formula; case; method; remark; log10 of the reaction probability per collision (400 °C)
TiN(100) (clean surface); "reaction MoCl5 → MoCl4* + Cl* at a full inhibitor layer of phenol (bound by phenol → C6H5O* + ½ H2; 5.6 per nm²), 1.78 nm² supercell, gas pressure 10 Pa"; transition-state theory on rev-vdW-DF2//r2SCAN+rVV10; "not checked against measurements; from a constrained structure, not a true saddle; the top may be a constrained point on the way into the layer; with estimated vibrations"; -38.2